Simulation summary

formula; space group; case; functional; remark; result
α-PbO2-type TiO2 with 1 Ta for Ti and 1 N for O in 8 formula units; -; lowest arrangement found, stress-free, space group P1; HSE06 on r2SCAN+rVV10 geometries; "not checked against measurements; the α-PbO2-type cell's phonons weren't tested"; theoretical energy gap 3.54 eV
AlN(0001), with NH2 on three in four of the top Al atoms and NH3 on the rest, carrying the product of N-H* + MoO2Cl2 → N-MoO2Cl* + HCl; -; reaction MoO2Cl* + H2 → MoHOCl(OH)*, 1.00 nm² cell, gas at 10 Pa; transition-state theory on optB88-vdW//r2SCAN+rVV10; "not checked against measurements; the polar slab has an unscreened field; the precursor's own reaction is doubtful; the reference surface relaxed to a lower form; with estimated vibrations"; common logarithm of the forward reaction rate coefficient (per second, from the adsorbed state) at 250 °C -7.1
gaseous Hf(CF3)Cl3; -; name: trichloro(trifluoromethyl)hafnium; ωB97M-V//ωB97X-D3(BJ); -; "Hf 5d AO contribution to the excess-electron MO (optimized anion) 66 %; Hf 6s AO contribution to the excess-electron MO (optimized anion) 15 %; Cl 3p AO contribution to the excess-electron MO (optimized anion) 7 %; proportion of the additional electron's orbital in the relaxed negative ion not described by the free atoms' occupied shells 9 %; r_rms of the extra electron's orbital in the relaxed anion 1.7 angstrom"
MoO₂I₂ on the Si-terminated (110) surface of Mo₅Si₃; -; -; detailed balance with unit sticking on r2SCAN+rVV10//rev-vdW-DF2; the same calculation in rev-vdW-DF2 missed its lab check on binding energies; "log10(k_des/s⁻¹) at 200 °C -20.5; log10(k_des/s⁻¹) at 300 °C -13.8; log10(k_des/s⁻¹) at 400 °C -9.0"
m-HfO₂(001) on a-SiO₂; -; "O atom (bonded to 1 Si at 1.64 Å and 2 Hf at 2.15 to 2.19 Å; 2.4 Å from the defect's centre; 0.2 Å into the amorphous SiO2 from the interface) at an O vacancy (charge -1; spin moment 1 μB; 0.5 Å into the monoclinic HfO2 from the interface) in a stack"; HSE06 ΔSCF; "atoms' shifts narrowly missed their lab check; one small model of the interface; the mean of any spin-split line"; O 1s core-level shift relative to the same atom in the defect-free structure -0.49 eV
V_O near the Si₂N₂O/Si(001) interface; -; 2.8 Å inside amorphous Si₂N₂O from interface 2, site with 2 bonds to Si, EF set at EV of Si, exchange with O₂ molecules; DFT-r2SCAN; "one site in one model; not checked against measurements"; "E_f (q = +2) 5.85 eV; E_f (q = +1) 6.24 eV; E_f (q = 0) 5.82 eV"
gas-phase dissociative ionization e⁻ + GeH(NMe2) → Ge(NMe2) + H⁺ + 2 e⁻; -; -; CCSD(T)//ωB97X-D3(BJ); not checked against measurements; thermochemical reaction threshold ΔE(0 K) 16.57 eV
non-crystalline In–Ga–Zn oxide with [In]:[Ga]:[Zn] = 2:1:1; -; "O atom (bonded to 2 In and 1 Zn; 3.34 Å from the defect) at an O vacancy holding one H (charge +1; as H on metal; the missing O was bonded to 4 In; nearest metals In at 2.0 Å, In at 2.3 Å, In at 2.5 Å, In at 2.7 Å and In at 3.6 Å)"; HSE06 on r2SCAN geometries; "such values missed their lab check; a learned potential made the glass; the sign means little, as η is near 1"; ¹⁷O NMR quadrupolar coupling parameter C_Q -3.48 MHz
densified amorphous SiO2; -; one CO2 molecule, at one cell's lowest site, centred 2.53 Å from the nearest atom of the undisturbed glass, closest contact C to O 2.66 Å; PBE0-D3(BJ) on r2SCAN+rVV10 geometries; "not checked against measurements; the glass is a bond-switching model"; dissolution energy (referenced to the free gas, negative if favorable) -0.08 eV
gaseous IrH(CO)3; -; name: tricarbonylhydridoiridium; ωB97X-D3(BJ); -; "zero-point energy correction 0.884 eV; lowest harmonic wavenumber ν̃_min 33 1/cm; highest harmonic frequency 2252 1/cm"
NiAl; Pm-3m; interstitial C, another low site, C next to 2 Al and 4 Ni, 1.43 Å from the nearest ideal Al site; DFT-r2SCAN; -; "lowest of the three local vibrational mode energies of C (host atoms fixed) 67 meV; second-lowest of the three local vibrational mode energies of C (host atoms fixed) 67 meV; highest C vibrational frequency ħω in the rigid-lattice approximation 112 meV"
wurtzite GaN with B on 4.17% of the cation sites; -; (0001) film at +1% biaxial strain, one quasi-random Ga46B2N48 cell; DFT-r2SCAN; not checked against measurements; electromechanical coupling coefficient k_t² 1.7 %
TaH₂F⁻ + F dissociation channel of electron attachment to an isolated TaH₂F₂ molecule; -; -; CCSD(T)//ωB97X-D3(BJ); "not checked against measurements; a ground state's spin is unsure"; thermochemical reaction threshold ΔE(0 K) 6.00 eV
ferroelectric orthorhombic HfO₂; -; Ru replacing Hf; DD-RSH-CAM; -; "d_min(Ru–O), q = 0 1.93 angstrom; distance of the Ru atom from the lattice site, charge 0 0.28 angstrom; d_min(Ru–O), q = -1 1.99 angstrom; distance of the Ru atom from the lattice site, charge -1 0.26 angstrom; d_min(Ru–O), q = -2 2.07 angstrom; distance of the Ru atom from the lattice site, charge -2 0.40 angstrom"
tellurium-doped Hf₀.₅Zr₀.₅O₂, monoclinic P21/c polymorph, 6.25% cation-site doping; -; zero pressure, one Hf₁₅Zr₁₅Te₂O₆₄ SQS; r2SCAN+rVV10; not checked against measurements; "min(apc, bpc, cpc) 5.135 angstrom; intermediate pseudocubic lattice constant 5.207 angstrom; length of the longest pseudocubic cell edge 5.317 angstrom"
wurtzite Al0.83Sc0.17N with Gd on 12.5% of the cation sites; -; stress-free, one quasi-random Al34Sc8Gd6N48 cell; r2SCAN+rVV10; -; "mean Born effective charge of aluminum at right angles to the c axis 2.63 e; average Born effective charge of Al, ∥ c 2.75 e; mean Born effective charge of gadolinium at right angles to the c axis 3.09 e; average Born effective charge of Gd, ∥ c 3.39 e; mean Born effective charge of scandium at right angles to the c axis 3.07 e; average Born effective charge of Sc, ∥ c 3.31 e"
ZrO₂ (polar orthorhombic Pca2₁) doped with Mg on 3.12% of the cation sublattice and charge-balanced by vacancies on 1.56% of O sites; -; (111) film, -1% biaxial strain, Zr₃₁MgO₆₃ SQS cell, single domain, axis 1 = long axis, axis 3 ∥ P (fluorite reference); r2SCAN+rVV10; not checked against measurements; "stiffness matrix element C44 83 GPa; stiffness matrix element C55 85 GPa; stiffness matrix element C66 120 GPa"
gas-phase reaction WCl5(OH2) → WCl5 + H2O; -; -; ωB97M(2)//PBE0-D3(BJ); "this method missed its lab check; spin-orbit coupling is treated only roughly"; bond dissociation energy at 298 K (as an enthalpy) 62.0 kJ/mol
gaseous Ge(O)H2; -; name: dihydridooxogermanium; B2GP-PLYP-D3(BJ)//ωB97X-D3(BJ); not checked against measurements; "EA (vertical) 0.39 eV; EA_adiab 0.98 eV; vertical detachment energy of the anion 1.77 eV"
the product complex of the gas-phase reaction Zr(N(CH3)2)4 + SiH(NH2)3 → ZrH(N(CH3)2)3 + Si(NH2)3(N(CH3)2); -; "singlet; second reactant: a molecular model of a hydride on nitride; surface modeled: silicon nitride"; r2SCAN-D4//ωB97X-D3(BJ); not checked against measurements; ΔH(298 K) relative to separated reactants -43.5 kJ/mol
hydrogenated amorphous silicon carbide (SiC:H) with 42% H (modelled as Si40C44H60); -; reaction Si-CH3 + HCl → Si-Cl + CH4 of one molecule with one Si-CH3 bond, at one 1.87 Å bond picked for a low transition state, with the attacked Si bonded to 1 H and 3 C, and the leaving C to 3 H and 1 Si at angles of 107°, 112° and 114° to the bond, at the transition state; r2SCAN+rVV10; the glass is a bond-switching model; "Bader atomic charge Q of the attacked silicon centre 2.58 e; Bader charge on the leaving C atom -0.21 e; q_Bader(Cl of the molecule) -0.79 e; partial charge (Bader) on the transferred H 0.03 e"
gaseous In(NH2)2; -; name: diamidoindium; binary-encounter-Bethe (BEB) theory on Hartree-Fock orbitals with an ωB97M-V threshold; not checked against measurements; "peak total electron-impact ionisation cross-section 9.40 Å²; electron energy E_max at peak ionization cross section 78 eV"
the gas-phase ion-pair formation e⁻ + GeF2(OH)2 → GeF2(OH)⁺ + OH⁻ + e⁻; -; -; ωB97M-V//ωB97X-D3(BJ); not checked against measurements; thermochemical reaction threshold ΔE(0 K) 11.90 eV
Al₂O₃; R3̄c; slip by 1/3[011̄1̄] on the (011̄2) plane, interplanar spacing 1.35 Å at the slip plane; LDA on r2SCAN geometries; not checked against measurements; unstable stacking-fault energy, relaxed only along the normal 4584 mJ/m²